DFT (LDA) predicts that CsBeSb (P-6m2, #187) (remark: doubtful: the result may owe much to the strain of another method's geometry) has a theoretical band gap Eg of 0.41 eV.

DFT-HSE06 gives CdZn3W4O16 (P2) (+2% biaxial strain in the (100) plane) a theoretical band gap Eg of 4.36 eV.

HSE06+D3(BJ) gives ZnTe (R-3m) a theoretical band gap Eg of 1.70 eV. In experiments on ZnTe (cubic, F-43m), the band gap is 2.26 eV (300 K).

DFT-PBEsol gives Sr2BiSbO6 (R-3, #148) a theoretical band gap Eg of 2.25 eV.